compound; symmetry; functional; remark; result
NaGeO(AsO4); #15; r²SCAN; -; "energy above the convex hull 0.0 meV atom⁻¹; E_coh 4.46 eV/atom; calculated density 4.70 g/cc"
Ga4NbO8; #12; r²SCAN; -; "TMF 149 K; Weiss temperature θW -146 K; spin-wave bandwidth 195 meV; speed of the fastest magnons 88 km/s"
CaLaMg6; #38; r²SCAN; -; calculated band gap 0.00 eV
Sr2GaAsN; #11; r²SCAN; -; "minimum Ga–N interatomic distance 1.89 Å; minimum Ga–As interatomic distance 2.49 Å; minimum Sr–N interatomic distance 2.50 Å"
Y4SbTe2S; #10; r2SCAN+rVV10; -; calculated band gap 0.00 eV
La4P2Te; #166; r2SCAN+rVV10; -; "wavelength of the reflectance dip 600 nm; reflectivity at the dip wavelength 22 %"
Mg3Ga2; #167; r²SCAN; -; resistivity–mean free path product along the worst axis 16.4 ×10⁻¹⁶ Ω m²
LiP2; #14; r²SCAN; -; "P–P nearest-neighbor distance 2.19 Å; minimum Li–P interatomic distance 2.49 Å"
Hf2Nb2Rh; #139; r²SCAN; -; "real part of the dielectric function at 633 nm -0.81; imaginary part of the relative permittivity at 633 nm 23"
CsNbSe3; #36; r2SCAN+rVV10; -; "Vzz at the Cs nucleus 3.15 ×10²¹ V/m²; EFG asymmetry (Cs) 0.11; size of the Cs NMR quadrupolar coupling CQ 0.262 MHz; highest pure quadrupole resonance frequency of cesium 0.056 MHz; Vzz at the Nb nucleus -6.26 ×10²¹ V/m²; EFG asymmetry (Nb) 0.17"
C12H24MnN10O10; #2; r2SCAN+rVV10 shifted to the HSE06 gap; -; "long-wavelength index of refraction 1.65; optical dielectric constant 2.72; optical constant n at 589 nm 1.67; long-wavelength birefringence 0.300; birefringence Δn at 589 nm 0.325; V-number 40"
KOsF8; #129; r²SCAN; -; "minimum Os–F interatomic distance 1.89 Å; minimum K–F interatomic distance 2.89 Å"
CdH3SI3; #6; r2SCAN+rVV10; -; "minimum H–S interatomic distance 1.37 Å; minimum H–I interatomic distance 2.39 Å; minimum Cd–I interatomic distance 2.72 Å"
ScAgGa2; #63; r²SCAN; -; "CIELAB lightness L* 79; redness (a*) 0.00; b* value 4; chroma (C*ab) 4"
NdP5; #11; r²SCAN; 4f levels left out; "energy above the convex hull 0.0 meV atom⁻¹; calculated density 3.83 g/cc"
BaCuPuO5; C2/c; r²SCAN; -; magnetization M 0.12 Bohr magnetons per atom